Crystal, Symmetry, System, Functional, "Distance from the Ta atom to its nearest neighbour, S (charge +1) [Å]", Displacement of the Ta atom from the lattice site (charge +1) [Å], "Distance from the Ta atom to its nearest neighbour, S (charge 0) [Å]", Displacement of the Ta atom from the lattice site (charge 0) [Å]
zinc blende ZnS, "F-43m, cubic", point defect Ta_Zn, r²SCAN, 2.39, 0.03, 2.38, 0.32